formula; space group; case; functional; remark; result
Ti2AlC; P63/mmc; Pd on Al's site; RPBE on r²SCAN geometries; not checked against measurements; defect formation energy of dissolved Pd, chemical potentials fixed by bulk Pd and bulk Al 0.44 eV
amorphous InGaZnO4 network; -; one Kr atom, guest in the most stable position of one cell, its centre 2.09 Å from the nearest atom of the empty glass, nearest guest–host pair Kr–O at 2.74 Å; r²SCAN on r²SCAN+rVV10 geometries; "not checked against measurements; a learned potential made the glass; bonds of the glass change"; gas insertion energy E_ins (w.r.t. the free gas, negative for binding) 2.59 eV
titanium tantalum nitride (TiTaN2); I4_1/amd; Cd interstitial (Cd_i), alloy with ordered site occupancies; RPBE on r²SCAN geometries; "not checked against measurements; it pushes an atom of Ta off its site"; dissolution energy of Cd, referenced to bulk Cd 11.67 eV
Al; Fm-3m; substitutional Cd atom (Cd_Al); PBEsol on r²SCAN geometries; not checked against measurements; dissolution energy of Cd, referenced to bulk Cd 0.51 eV